DFT results

marcasite-type FeSe2 (space group Pnnm) / r2SCAN / volumetric mass density: 7.19 g/cm^3 / E_coh: 3.54 eV atom⁻¹; vs measured: density 7.21 g/cm³ (ferroselite)
KAgO₂ (space group #123) / r2SCAN (remark: the magnetic order is undecided) / maximum local magnetic moment: 0.23 μB / μ0M: 0.10 T / abs((N_↑ − N_↓)/(N_↑ + N_↓)) at EF: 67 % / energy gain of the FM state over the most stable alternative spin configuration: 1.1 meV per magnetic atom
silver bismuth disulfide (space group #141) / r2SCAN / volumetric mass density: 7.04 g/cm^3 / signed distance to the hull of all other phases (positive above): 41 meV per atom / E_coh: 3.04 eV atom⁻¹; vs measured: AgBiS2 (matildite, P-3m1): density 6.9 g/cm³ (specific gravity of mineral)
GaAlO₃ (space group #148) / an optimally tuned hybrid (PBE-based) / optimally tuned short-range exact-exchange fraction: 29.5 % / WF spread Ω for the orbital used to tune the hybrid: 1.00 Å²
hexagonal trilithium phosphide (space group #194) / LAK / calculated electronic band gap: 1.49 eV
Sc₂NiIr (space group #225) / r2SCAN / net magnetization: 0.00 μB/atom
Co5Ru13H2 (space group P3m1) / PBEsol / volumetric mass density: 11.59 g/cm^3 / density of states at the Fermi energy: 0.79 per eV per atom
Na₄HgAs₂ (space group #24) / r²SCAN+rVV10 / calculated electronic band gap: 0.00 eV
Be4BP (space group I41/amd) / r2SCAN / volumetric mass density: 2.24 g/cm^3 / signed distance to the hull of all other phases (positive above): 38 meV per atom / E_coh: 4.27 eV atom⁻¹ / density of states at the Fermi energy: 0.01 per eV per atom
RbTaS₃ (space group #186) / HSEsol / ΔEf: -1.24 eV atom⁻¹
LaHfTa₂N₅ (space group #63) / PBE / volumetric mass density: 11.04 g/cm^3 / signed distance to the hull of all other phases (positive above): 11 meV per atom / E_coh: 7.26 eV atom⁻¹ / density of states at the Fermi energy: 0.24 per eV per atom
CsTcCl₅ (space group #59) / r²SCAN+rVV10 / maximum local magnetic moment: 1.94 μB / μ0M: 0.00 T / energy gain of the FM state over the most stable alternative spin configuration: -14 meV per magnetic atom
Na4WO5 (space group I4) / r2SCAN / net magnetization: 0.00 μB/atom
Tl₂HgSnSe₄ (space group #121) / HSEsol / net magnetization: 0.00 μB/atom
La₃Lu₄Th₄ (space group #139) / r2SCAN / bulk modulus B0: 41 GPa
Mn₂IrP₂ (space group #137) / r2SCAN / cell volume per atom: 14.9 Å^3/atom
strontium tellurite (space group #198) / PBE / net magnetization: 0.00 μB/atom
VFe2B (space group Fm-3m) / PBE / cell volume per atom: 9.6 Å^3/atom
BaSr2BN3 (space group P4/mmm) / r2SCAN / net magnetization: 0.00 μB/atom
molybdenum(IV) oxide (space group #160) / PBE / ΔEf: -1.90 eV atom⁻¹; vs measured: MoO2 (P21/c): formation enthalpy -587.85 kJ/mol (298 K)
RbRu₃O₆ (space group #2) / r²SCAN+rVV10 / volumetric mass density: 5.38 g/cm^3 / signed distance to the hull of all other phases (positive above): 40 meV per atom / E_coh: 5.06 eV atom⁻¹
Na2Pb(CO3)2 (space group R-3) / HSE06 / calculated smallest valence-to-conduction band separation at the same k-point: 4.90 eV
Cs₂FeO(AsO₄) (space group #12) / r²SCAN+U / cell volume per atom: 21.8 Å^3/atom
Pd₂CuGa₆ (space group #164) / r2SCAN / volumetric mass density: 7.64 g/cm^3 / signed distance to the hull of all other phases (positive above): 9 meV per atom / E_coh: 3.57 eV atom⁻¹ / density of states at the Fermi energy: 0.31 per eV per atom
KB₂PO₆ (space group #4) / HSE06 / calculated smallest valence-to-conduction band separation at the same k-point: 8.18 eV
K2ZnPo2 (space group Ibam) / r²SCAN+rVV10 / net magnetization: 0.00 μB/atom
trititanium pentaoxide (space group #12) / PBE / net magnetization: 0.00 μB/atom
MnFeF₅ (space group #15) / r²SCAN+U / volumetric mass density: 3.70 g/cm^3 / signed distance to the hull of all other phases (positive above): 30 meV per atom
BaSiO3 (space group Pna21) / r2SCAN / ΔEf: -3.23 eV atom⁻¹; vs measured: BaSiO3 (P212121): formation enthalpy -1618 kJ/mol (298 K)
KCoSnO₄ (space group #13) / r²SCAN+U / cell volume per atom: 14.1 Å^3/atom
PrMg₄Zn (space group #160) / r2SCAN / volumetric mass density: 3.59 g/cm^3 / density of states at the Fermi energy: 0.412 per eV per atom
MnP-type PdSn, no spin / r2SCAN / bulk modulus B0: 108 GPa